First-principles data

DFT-LDA run on Ba1 F6 Si1 (R-3m, #166), (11-20) surface plane, 10.8-Å-thick slab finished: conduction band minimum below the vacuum level = 1.57 eV
r2SCAN meta-GGA run on F6 K1 Rb2 Rh1 (Fm-3m, #225), (110) surface plane, 12.6-Å-thick slab finished: conduction band minimum below the vacuum level = 2.39 eV
PBEsol+D3 run on S1 Te3 Zn4 (I-42m, #121), (100) surface plane, 5.9-Å-thick slab finished: conduction band minimum below the vacuum level = 4.16 eV
TASK run on Al2O3 (C2/c), (010) surface, 11.5 Å film finished: conduction band minimum below the vacuum level = 1.23 eV [lab value: Al2O3 (phase not stated): electron affinity 1.92 eV]